Simulation summary

crystal	symmetry	case	theory	remark	isotropic ²⁵Mg hyperfine coupling a [MHz]	axial ²⁵Mg hyperfine coupling b (A∥ = a + 2b) [MHz]
MgO	Fm-3m	Ga on Mg's site next to a vacancy of Mg, charge +1, spin 1, about C2v symmetry, nucleus: Mg with 6 O at 2.04 to 2.15 Å, 2.15 Å from the atom with the most spin, mean of 4 alike	HSE06	the isotropic part lacks core polarization	1.15	-0.11